Calculated properties

[HSE06 hybrid DFT] Zn2SSe in Cm: theoretical maximum gap around the Fermi energy = 2.546 eV, theoretical E_gap (HOMO-LUMO) = 2.546 eV
[DFT-LDA] Y4C2Te in P21/m, V_Te^0, 28 atoms per supercell: density of electronic states g(E) within roughly 0.4 eV on either side of the Fermi level = 0.610 states/eV per atom
[AM05] MgAgSe2O6 in C2/m: density of electronic states g(E) within roughly 0.4 eV on either side of the Fermi level = 0.221 states/eV per atom
[HSE06 hybrid DFT] Y2TeSe2 in C2/m: enthalpy of formation = -2.0 eV/atom
[DFT (PBEsol)] Ni6Zn2N, slab cut parallel to the (111) plane, thickness t ≈ 12 Å (ordered-cell indices): WF = 5.3 eV
[r2SCAN+rVV10] Fr2RuF6 in P-3m1, Ru_i^0, 27-atom supercell, elemental reference states (remark: doubtful: it includes the strain energy of another functional's geometry): energy of formation = 4.3 eV
[MN12-SX] Mg3Zn3B2N6 in I4mm: theoretical bandgap energy = 1.1 eV
[r2SCAN meta-GGA] Cd3HgTe4 in P-4m2, Se_Te (next to 2 Cd and 2 Hg), x_Se = 25%: length of lattice vector a = 4.583 Å, lattice parameter c = 12.85 Å, mean dopant-site bond length (CN = 4) = 2.709 Å, change in cell volume per atom = -4.529 %
[PBEsol+SOC] GdSi in Pnma, (010)-oriented surface, d_slab = 5.8 Å: WF = 3.4 eV
[DFT (PBEsol)] Cd5SSe2Te2 in Cm, (010) surface, 8.8 Å film: theoretical minimum vertical band gap = 1.400 eV
[PET-MAD-S 1.6 (machine-learned potential)] Au4Sn2Sb in P21/m, Ag_Au (7-fold site), on 1 of 16 sublattice sites: substitution energy = 0.3 eV
[HSE06 hybrid DFT] NaBeP in P4/nmm, (100) surface, 7.5 Å film: γ_surf = 0.6 J/m2
[r2SCAN meta-GGA] ZrNbCAs in P-3m1, (11-20)-oriented surface, d_slab = 6.7 Å: γ_surf = 2.3 J/m2
[HSE06 hybrid DFT] half-Heusler ErPdBi: density of electronic states g(E) within roughly 0.4 eV on either side of the Fermi level = 0.046 states/eV per atom, spin polarization near the Fermi level = 12.77 %, maximum spin magnetic moment on a single atom = 2.986 μ_B
[PET-OMat-S (machine-learned potential)] V4Co5Pd in Cm: volume = 12 Å³ per atom
[vdW-DF3-opt1] Ti2InN in R3m: density of electronic states g(E) within roughly 0.2 eV on either side of the Fermi level = 0.571 states/eV per atom, average Fermi velocity = 2.677 10⁵ m/s
[PET-OMAD-S+D3(BJ) (machine-learned potential)] HgZn2Se2Te in P3m1, V_Zn^0 (next to 1 Se and 3 Te), 24-atom supercell, elemental reference states: energy of formation = 2.0 eV
[vdW-DF2] SrSnS2 in P21/m, (110) surface, 8.8 Å film: IP = 4.1 eV
[optPBE-vdW] Ta2MnRu in P4/mmm, (110)-oriented surface, d_slab = 8.7 Å: total magnetic moment per atom = 0.0 μ_B/atom
[SevenNet-0 (machine-learned potential)] NbPtNi4 in F-43m: volume = 12 Å³ per atom
[r2SCAN meta-GGA] perovskite KNiF3 in Pm-3m, Sr substituting for K, 1 in 6: substitution energy = -1.0 eV
[MACE-MPA-0 (machine-learned potential)] HfTiCrIr in I4/mmm: transverse elastic wave velocity in the polycrystal = 2.191 km/s, θD from the mean sound velocity = 292.1 K
[PET-OMat-S (machine-learned potential)] BaMg9Al3 in C2/m, Zn_Mg (10-fold site), on 1 of 36 sublattice sites: substitution energy = -0.3 eV
[DFT (PBEsol)] MgHg3ZnTe5 in R3m, (11-20)-oriented surface, d_slab = 6.8 Å: electron affinity χ = 3.9 eV
[PET-MAD-S 1.6 (machine-learned potential)] Nb3Ru in P4/mmm, neutral Nb vacancy (next to 4 Nb and 4 Ru), 32-atom cell, Ru-rich: energy of formation = 2.6 eV
[r2SCAN meta-GGA] Sc3Ga2Al3P8 in Cmm2, neutral Ga-on-P antisite (next to 2 Al, 1 Ga and 1 Sc), 32-atom cell, from the pure elements: energy of formation = 2.9 eV
[OFR2] K2LiCrF6 in Fm-3m, Ti_Cr, on 1 of 4 sublattice sites: net spin magnetisation per cell = 10 μ_B, maximum spin magnetic moment on a single atom = 2.799 μ_B
[r2SCAN+SOC] TiAl in P3m1, Hf substituting for Ti (site 1 of 5), 1 in 20 (remark: doubtful: it includes the strain energy of another functional's geometry): substitution energy = 0.2 eV
[r2SCAN meta-GGA] RbK4F5, slab cut parallel to the (110) plane, approximately 11 Å thick, {321} in cubic notation, with cesium replacing the outermost potassium: electron affinity χ = 0.4 eV
[HSE06 hybrid DFT] GeSbTe3, S_Te (next to 1 Ge and 2 Sb) in a sheet, x_S = 16.7%: density of electronic states g(E) within roughly 0.4 eV on either side of the Fermi level = 0.357 states/eV per atom
[HSE12] YbAu4 in C2/m, In_Au, on 1 of 24 sublattice sites (remark: doubtful): density of electronic states g(E) within roughly 0.4 eV on either side of the Fermi level = 0.257 states/eV per atom
[DFT (PBEsol)] HfZr2W3N6 in P3: enthalpy of formation = -1.2 eV/atom